We ran r2SCAN on Zn2AuBaP (I4mm, tetragonal) and found that its 3p-projected electron count per P site in the occupied bands is 4.7 and its normalized first moment of the occupied P 3p projected density of states about EF is -3.13 eV.

When Sn2Mg2K3Cs (Pm, monoclinic) is calculated with r2SCAN, the 5p-projected electron count per Sn site in the occupied bands is 4.1 and the Sn 5p-band center vs. VBM (occupied states) is -0.79 eV.

We ran r2SCAN on NiLaCa (Cmcm, orthorhombic) and found that its 5d-projected electron count per La site in the occupied bands is 2.5, its normalized first moment of the occupied La 5d projected density of states about EF is -1.80 eV, its 4f-projected electron count per La site in the occupied bands is 0.2, its normalized first moment of the occupied La 4f projected density of states about EF is -1.53 eV, its 3d-projected electron count per Ni site in the occupied bands is 8.9 and its normalized first moment of the occupied Ni 3d projected density of states about EF is -1.82 eV.

We ran r2SCAN+rVV10 on Cs5As2Br12 (R-3m, rhombohedral) and found that its 5p-projected electron count per Cs site in the occupied bands is 6.0, its normalized first moment of the occupied Cs 5p projected density of states about EF is -7.16 eV, its 4s-projected electron count per As site in the occupied bands is 1.9, its normalized first moment of the occupied As 4s projected density of states about EF is -9.98 eV, its 4p-projected electron count per As site in the occupied bands is 2.5 and its 4p-projected electron count per Br site in the occupied bands is 5.5.

When Co2Ag3Cl8 (C2/m, monoclinic) is calculated with r2SCAN+U, the 4d-projected electron count per Ag site in the occupied bands is 9.8, the normalized first moment of the occupied Ag 4d projected density of states about EF is -2.23 eV, the 3d-projected electron count per Co site in the occupied bands is 7.2, the normalized first moment of the occupied Co 3d projected density of states about EF is -3.62 eV, the 3p-projected electron count per Cl site in the occupied bands is 5.6 and the normalized first moment of the occupied Cl 3p projected density of states about EF is -2.73 eV.

We ran r2SCAN+rVV10 on Ag2Te (P-3m1, trigonal) and found that its 4d-projected electron count per Ag site in the occupied bands is 9.9, its Ag 4d-band center vs. VBM (occupied states) is -4.70 eV, its 5s-projected electron count per Te site in the occupied bands is 1.9, its Te 5s-band center vs. VBM (occupied states) is -11.49 eV, its 5p-projected electron count per Te site in the occupied bands is 4.6 and its Te 5p-band center vs. VBM (occupied states) is -2.95 eV.

We ran r2SCAN on Al3KCs2F12 (R-3m, rhombohedral) and found that its 2p-projected electron count per F site in the occupied bands is 5.7 and its F 2p-band center vs. VBM (occupied states) is -1.69 eV.

When Ga4Zn4Sc3 (Immm, orthorhombic) is calculated with r2SCAN, the 3d-projected electron count per Sc site in the occupied bands is 2.0, the normalized first moment of the occupied Sc 3d projected density of states about EF is -1.82 eV, the 3d-projected electron count per Zn site in the occupied bands is 9.9, the normalized first moment of the occupied Zn 3d projected density of states about EF is -7.86 eV, the 4s-projected electron count per Ga site in the occupied bands is 1.3 and the normalized first moment of the occupied Ga 4s projected density of states about EF is -7.11 eV.

We ran r2SCAN on InPd14Mg (P4/mmm, tetragonal) and found that its 4d-projected electron count per Pd site in the occupied bands is 9.3, its normalized first moment of the occupied Pd 4d projected density of states about EF is -2.49 eV, its 5s-projected electron count per In site in the occupied bands is 1.1, its normalized first moment of the occupied In 5s projected density of states about EF is -6.49 eV, its 5p-projected electron count per In site in the occupied bands is 2.0 and its normalized first moment of the occupied In 5p projected density of states about EF is -3.78 eV.

When Ta3RuRb2O12 (R-3m, rhombohedral) is calculated with r2SCAN, the 2p-projected electron count per O site in the occupied bands is 4.8 and the O 2p-band center vs. VBM (occupied states) is -2.74 eV.

When Ga2La2Ge (Cmcm, orthorhombic) is calculated with r2SCAN, the 4p-projected electron count per Ga site in the occupied bands is 2.1, the normalized first moment of the occupied Ga 4p projected density of states about EF is -2.45 eV, the 4s-projected electron count per Ge site in the occupied bands is 1.3, the normalized first moment of the occupied Ge 4s projected density of states about EF is -8.38 eV, the 4p-projected electron count per Ge site in the occupied bands is 2.9 and the normalized first moment of the occupied Ge 4p projected density of states about EF is -2.22 eV.

When Zr3Pd (Pm-3n) is calculated with r2SCAN, the 4d-projected electron count per Zr site in the occupied bands is 3.1, the normalized first moment of the occupied Zr 4d projected density of states about EF is -1.38 eV, the 4d-projected electron count per Pd site in the occupied bands is 9.1 and the normalized first moment of the occupied Pd 4d projected density of states about EF is -3.44 eV.

When Tl6O2Se (P31m, trigonal) is calculated with r2SCAN+rVV10, the 6s-projected electron count per Tl site in the occupied bands is 1.6, the Tl 6s-band center vs. VBM (occupied states) is -4.60 eV, the 6p-projected electron count per Tl site in the occupied bands is 1.0, the Tl 6p-band center vs. VBM (occupied states) is -3.21 eV, the 2p-projected electron count per O site in the occupied bands is 4.9 and the O 2p-band center vs. VBM (occupied states) is -2.47 eV.

When Bi2Ba3O8 (R-3m, rhombohedral) is calculated with r2SCAN, the 2p-projected electron count per O site in the occupied bands is 5.1 and the O 2p-band center vs. VBM (occupied states) is -1.20 eV.

When quadruple perovskite YCu3Fe4O12 (Im-3) is calculated with r2SCAN+U, the 4d-projected electron count per Y site in the occupied bands is 1.1, the Y 4d-band center vs. VBM (occupied states) is -3.21 eV, the 3d-projected electron count per Cu site in the occupied bands is 9.1, the Cu 3d-band center vs. VBM (occupied states) is -2.86 eV, the 3d-projected electron count per Fe site in the occupied bands is 5.6 and the Fe 3d-band center vs. VBM (occupied states) is -5.59 eV.

When KSb2O8P (C2/c, monoclinic) is calculated with r2SCAN, the 3p-projected electron count per K site in the occupied bands is 6.0, the K 3p-band center vs. VBM (occupied states) is -10.87 eV, the 5s-projected electron count per Sb site in the occupied bands is 0.7, the Sb 5s-band center vs. VBM (occupied states) is -8.22 eV, the 5p-projected electron count per Sb site in the occupied bands is 1.1 and the Sb 5p-band center vs. VBM (occupied states) is -4.90 eV.

When Sn2PtPdSr (I-4m2, tetragonal) is calculated with r2SCAN, the 5p-projected electron count per Sn site in the occupied bands is 3.0 and the normalized first moment of the occupied Sn 5p projected density of states about EF is -3.06 eV.

We ran r2SCAN on NiGeTe (P21/c, monoclinic) and found that its 3d-projected electron count per Ni site in the occupied bands is 8.8, its normalized first moment of the occupied Ni 3d projected density of states about EF is -2.50 eV, its 4s-projected electron count per Ge site in the occupied bands is 1.6, its normalized first moment of the occupied Ge 4s projected density of states about EF is -8.41 eV, its 4p-projected electron count per Ge site in the occupied bands is 2.6 and its normalized first moment of the occupied Ge 4p projected density of states about EF is -3.46 eV.

When Ga7Ir2Y3 (Cmmm, orthorhombic) is calculated with r2SCAN, the 4d-projected electron count per Y site in the occupied bands is 2.0, the normalized first moment of the occupied Y 4d projected density of states about EF is -2.46 eV, the 5d-projected electron count per Ir site in the occupied bands is 8.1, the normalized first moment of the occupied Ir 5d projected density of states about EF is -2.90 eV, the 4s-projected electron count per Ga site in the occupied bands is 1.1 and the normalized first moment of the occupied Ga 4s projected density of states about EF is -6.63 eV.

When BaIrZn2Sn (P4/mmm) is calculated with r2SCAN, the 5p-projected electron count per Ba site in the occupied bands is 6.0, the normalized first moment of the occupied Ba 5p projected density of states about EF is -14.21 eV, the 5d-projected electron count per Ir site in the occupied bands is 8.5, the normalized first moment of the occupied Ir 5d projected density of states about EF is -3.13 eV, the 3d-projected electron count per Zn site in the occupied bands is 10 and the normalized first moment of the occupied Zn 3d projected density of states about EF is -7.28 eV.

When YPt5Si (P4/mmm) is calculated with r2SCAN, the 4d-projected electron count per Y site in the occupied bands is 2.2, the normalized first moment of the occupied Y 4d projected density of states about EF is -3.30 eV, the 5d-projected electron count per Pt site in the occupied bands is 9.0, the normalized first moment of the occupied Pt 5d projected density of states about EF is -3.26 eV, the 3p-projected electron count per Si site in the occupied bands is 2.8 and the normalized first moment of the occupied Si 3p projected density of states about EF is -5.05 eV.

We ran r2SCAN on Ga8FeDy2 (P4/mmm, tetragonal) and found that its 4p-projected electron count per Ga site in the occupied bands is 2.0 and its normalized first moment of the occupied Ga 4p projected density of states about EF is -3.50 eV.

When Ag6Te2Se (C2/c, monoclinic) is calculated with r2SCAN+rVV10, the 4p-projected electron count per Se site in the occupied bands is 4.8 and the normalized first moment of the occupied Se 4p projected density of states about EF is -3.15 eV.

When ZnAuMg4 (I422, tetragonal) is calculated with r2SCAN, the 5d-projected electron count per Au site in the occupied bands is 9.8, the normalized first moment of the occupied Au 5d projected density of states about EF is -5.51 eV, the 3d-projected electron count per Zn site in the occupied bands is 10 and the normalized first moment of the occupied Zn 3d projected density of states about EF is -7.83 eV.